Simulation summary

| Formula | Space group | System | Functional | Remark | Result |
|---|---|---|---|---|---|
| FrLuSe2 | R-3m, No. 166 | - | r²SCAN | - | electron effective mass 0.42 mₑ |
| HfTe2 | P63mc | - | rev-vdW-DF2 | - | atomic volume 30.4 Å³/atom |
| CaSSbY | R3m, No. 160 | - | PET-OMat-S (machine-learned potential) | - | bulk modulus B_0 51 GPa |
| HfTiTe6 | Pm | - | r2SCAN+rVV10 | without LO-TO splitting | highest-frequency Γ mode without LO–TO splitting 257 cm^-1 |
| AlHf2Ni | Pmm2, No. 25 | - | HSE | - | DOS within ~0.2 eV of E_F 0.561 states/eV per atom; average Fermi velocity 3.386 10⁵ m/s; Hill shear modulus 44.02 GPa; aggregate Young's modulus Y (VRH) 117.8 GPa; VRH Poisson's ratio 0.338; polycrystalline longitudinal sound velocity 4.152 km/s |
| BaBi | P-6m2, No. 187 | - | GGA-PBEsol | - | ΔH_f -0.88 eV per atom |
| FH2KNa2 | Amm2, No. 38 | - | r²SCAN | - | ΔH_f -1.12 eV per atom |
| Ca2PtRh3 | R-3m, No. 166 | - | GGA-PBEsol | - | intrinsic resistivity at 300 K 25.5 uOhm cm |
| Cu3S3TaTe | R3m, No. 160 | strained +3.38% in shear between [0001] and [1-100] | PET-MAD-S 1.6 (machine-learned potential) | - | strain energy 2.434 meV per atom; shear component of the stress tensor 1.055 GPa |
| Ge4O9Sn | C2, No. 5 | - | r²SCAN | - | electron effective mass 1.22 mₑ |
| In4N4SZn | R3m, No. 160 | (0001) in-plane biaxial strain of +2% | r²SCAN | without LO-TO splitting | highest-frequency Γ mode without LO–TO splitting 583 cm^-1 |
| Mo2Ta | Cmmm, No. 65 | - | r²SCAN | - | DOS within ~0.2 eV of E_F 0.471 states/eV per atom; ħω_p (directional average) 7.458 eV; orientationally averaged ρλ figure of merit 7.795 10⁻¹⁶ Ω m² |